Calculated properties

initially bare monoclinic HfO2(-111), then modified (O replaced by 2 Br: 0.8 per nm²), recoil ejection of Br from the surface, kick along the outward normal to the Br atom, which has 2 Br-Hf bonds to the surface and lies 0.20 Å below the highest atom, 1.31 nm² cell at 0 K by RPBE on r2SCAN geometries (remark: not checked against measurements) -> E_removal (neutral Br to infinite separation, unrelaxed) 4.52 eV
initially bare TiN(100), then modified (added Cl: 5.6 per nm²), recoil ejection of Cl from the surface, kick along the outward normal to the Cl atom, which has 1 Cl-Ti bond to the surface and is outermost, 0.71 nm² cell at 0 K by RPBE on r2SCAN geometries (remark: not checked against measurements) -> E_removal (neutral Cl to infinite separation, unrelaxed) 3.77 eV
initially bare W(110), then modified (added H: 28.3 per nm²), recoil ejection of H from the surface, kick along the outward normal to the H atom, which has 1 H-W bond to the surface and is outermost, 0.85 nm² cell at 0 K by PBEsol on r2SCAN geometries (remark: the same calculation in r2SCAN missed its lab check on differences between elements' cohesive energies) -> E_removal (neutral H to infinite separation, unrelaxed) 2.62 eV
Si(111), with one H on each top Si atom, then modified (added HCl: 1.7 per nm²), recoil ejection of SiH2 from the surface, kick along the outward normal to the group SiH2 as a whole, which has 2 Si-Si bonds to the surface and whose Si lies 0.93 Å below the highest atom, 1.15 nm² cell at 0 K by HSE06 on r2SCAN geometries (remark: the same calculation in r2SCAN missed its lab check on differences between elements' cohesive energies) -> single-point removal energy of neutral SiH2 with no geometry optimization 4.96 eV
β-Si3N4(0001) with 6.0 Si-H and 6.0 NH per nm², recoil ejection of NH from the surface, kick along the outward normal to the group NH as a whole, which has 2 N-Si bonds to the surface and whose N lies 1.22 Å below the highest atom, 1.50 nm² cell at 0 K by HSE06 on r2SCAN geometries (remark: not checked against measurements) -> single-point removal energy of neutral NH with no geometry optimization 7.35 eV
α-quartz SiO2(0001) with 9.7 geminal silanols per nm², then modified (added HCl: 4.2 per nm²), recoil ejection of H3O from the surface, kick along the outward normal to the group H3O as a whole, which has no covalent bonds to the surface and whose O is outermost, 1.44 nm² cell at 0 K by r2SCAN+rVV10 on r2SCAN geometries (remark: not checked against measurements; it's an ion on the surface but leaves neutral, so this includes moving an electron) -> single-point removal energy of neutral H3O with no geometry optimization 6.58 eV
hydroxylated α-Al2O3(0001), with 15.3 bridging OH per nm², recoil ejection of OH from the surface, kick along the outward normal to the group OH as a whole, which has 2 O-Al bonds to the surface and whose O lies 0.86 Å below the highest atom, 1.37 nm² cell at 0 K by RPBE on r2SCAN geometries (remark: not checked against measurements) -> single-point removal energy of neutral OH with no geometry optimization 5.89 eV
Cl-modified Cu(111) (1.5 Cl nm⁻² added to the bare surface), recoil ejection of Cl from the surface, kick along the outward normal to the Cl atom, which has 3 Cl-Cu bonds to the surface and is outermost, 0.66 nm² cell at 0 K by PBEsol on r2SCAN geometries (remark: the same calculation in r2SCAN missed its lab check on differences between elements' cohesive energies) -> E_removal (neutral Cl to infinite separation, unrelaxed) 3.70 eV
H-passivated Si0.5Ge0.5(100)-2×1 (one H on every dimer atom) after an uptake of 1.6 HF/nm², recoil ejection of GeH2 from the surface, kick along the outward normal to the group GeH2 as a whole, which has 1 Ge-Ge and 1 Ge-Si bonds to the surface and whose Ge lies 1.34 Å below the highest atom, 1.22 nm² cell at 0 K by RPBE on r2SCAN geometries (remark: not checked against measurements) -> single-point removal energy of neutral GeH2 with no geometry optimization 3.49 eV
Ge(100)-(2×1):Cl with one Cl per dimer Ge atom, recoil ejection of GeCl from the surface, kick along the outward normal to the group GeCl as a whole, which has 3 Ge-Ge bonds to the surface and whose Ge lies 2.03 Å below the highest atom, 1.28 nm² cell at 0 K by r2SCAN+rVV10 on r2SCAN geometries (remark: the same calculation in r2SCAN missed its lab check on differences between elements' cohesive energies) -> single-point removal energy of neutral GeCl with no geometry optimization 5.09 eV
WSe2 monolayer, recoil ejection of Se from the surface, kick 25° from the outward normal at a random open azimuth to the Se atom, which has 3 Se-W bonds to the surface and is outermost, 1.51 nm² cell at 0 K by r2SCAN+rVV10 on r2SCAN geometries (remark: not checked against measurements) -> E_removal (neutral Se to infinite separation, unrelaxed) 6.07 eV
bare AlN(10-10), recoil ejection of N from the surface, kick along the outward normal to the N atom, which has 3 N-Al bonds to the surface and is outermost, 0.93 nm² cell at 0 K by RPBE on r2SCAN geometries (remark: not checked against measurements) -> E_removal (neutral N to infinite separation, unrelaxed) 8.42 eV
WS2 monolayer, recoil ejection of S from the surface, kick along the outward normal to the S atom, which has 3 S-W bonds to the surface and is outermost, 1.39 nm² cell at 0 K by RPBE on r2SCAN geometries (remark: not checked against measurements) -> E_removal (neutral S to infinite separation, unrelaxed) 5.58 eV
initially bare Al(111), then modified (added Cl: 4.8 per nm²), recoil ejection of Cl from the surface, kick along the outward normal to the Cl atom, which has 1 Cl-Al bond to the surface and is outermost, 0.83 nm² cell at 0 K by RPBE on r2SCAN geometries (remark: the same calculation in r2SCAN missed its lab check on differences between elements' cohesive energies) -> E_removal (neutral Cl to infinite separation, unrelaxed) 4.76 eV
Cl-modified Ru(0001) (1.3 Cl nm⁻² added to the bare surface), recoil ejection of Cl from the surface, kick along the outward normal to the Cl atom, which has 3 Cl-Ru bonds to the surface and is outermost, 0.76 nm² cell at 0 K by r2SCAN+rVV10 on r2SCAN geometries (remark: the same calculation in r2SCAN missed its lab check on differences between elements' cohesive energies) -> E_removal (neutral Cl to infinite separation, unrelaxed) 4.09 eV
fluorinated MgO(111), with 13.1 bridging F per nm², recoil ejection of MgF from the surface, kick along the outward normal to the group MgF as a whole with ligands that it shared with its neighbours, which has 3 Mg-O, 2 Mg-F and 2 F-Mg bonds to the surface and whose Mg lies 0.96 Å below the highest atom, 0.91 nm² cell at 0 K by RPBE on r2SCAN geometries (remark: not checked against measurements) -> single-point removal energy of neutral MgF with no geometry optimization 9.05 eV